First-principles data

Task: estimate the PET-OMat-S (machine-learned potential) result for LaCeIr2Ga6 in Amm2.
Answer: compression modulus 84 GPa

Task: estimate the PET-OMAD-S (machine-learned potential) result for tetragonal Ag₃CuAl₂ in #99.
Answer: average volume per atom 15.2 Å3/atom

Task: estimate the r²SCAN+SOC result for a Hg_Zn center in monoclinic Cu₂ZnSiSTe₃ in #8 (1 of 4 replaced) (remark: doubtful: it includes the strain energy of another functional's geometry).
Answer: ΔE_sub 0.76 eV

Task: estimate the r²SCAN+D3(BJ) result for orthorhombic V₃TeSe in #63.
Answer: volumetric mass density 6.683 g cm⁻³, mean nearest-neighbour (NN) spacing 2.574 Å, lattice constant a 4.519 Å, lattice parameter b 17.41 Å, lattice parameter c 4.541 Å and average distance d_avg from Te to the 5 nearest atoms 2.761 Å

Q: What does LDA give for Al substituting for Ge (site 6 of 8) in Ge4Si3 in Cm (1 in 24)?
A: The calculated largest energy gap near the Fermi level is 0.338 eV and the calculated energy separation between the highest filled and lowest empty states is 0.000 eV.

Q: What does PBEsol give for the (001) surface of orthorhombic Si₃C in #63 (6.6 Å thick layer)?
A: The surface energy is 1.65 J m⁻².

Q: What does r²SCAN+rVV10 give for the (110) surface of CuZnAs in F-43m (8.1 Å film)?
A: The DOS near EF (about ±0.2 eV) is 0.164 states/eV per atom.

Task: estimate the HSE06 result for a V_Se× center (site 1 of 3) in a sheet of Hf₂Pt₃S₇Se₃ (30-atom cell, chemical potentials of the pure elements) (remark: doubtful: it includes the strain energy of another functional's geometry).
Answer: formation energy E_f 2.90 eV

Q: What does PBEsol give for a Heᵢ× center in tetragonal Ag₂Cu in #123 (supercell of 24 atoms, under silver-rich conditions)?
A: The formation energy E_f is 3.13 eV.

Task: estimate the HSE06 result for a thin film exposing the (100) face of Y₂GaSi₂ (around 8 Å in thickness, indices relative to the ordered structure's axes).
Answer: calculated electronic band gap 0.00 eV

Task: estimate the PBEsol result for rhombohedral Cs₄MgP₂ in #166.
Answer: single-crystal elastic constant C44 3.68 GPa, maximum phonon frequency at Γ (simulation cell) 462.1 cm^-1, Poisson's ratio from the Hill-averaged bulk and shear moduli 0.315, isotropic aggregate VP 2.480 km s⁻¹, isotropic aggregate VS 1.288 km s⁻¹ and elastic Debye temperature θD 121.6 K

Task: estimate the PBEsol result for In2TeSe in P-3m1.
Answer: calculated electronic band gap 0.15 eV

Task: estimate the HSE06 result for the (100) surface of CaInO2Cl in C2/m (5.4 Å film).
Answer: E_vac − E_CBM 4.70 eV

Q: What does HSE06 give for Rh3Al in I4/mmm?
A: The calculated electronic band gap is 0.00 eV.

Task: estimate the HSE06 result for a Pb_In center in rhombohedral Y₄Zn₃In in #166 (1 of 4 replaced).
Answer: ΔE_sub -0.06 eV

Q: What does HSE12s give for rhombohedral V₂CAs₂ in #166?
A: The DOS near EF (about ±0.2 eV) is 0.422 states/eV per atom.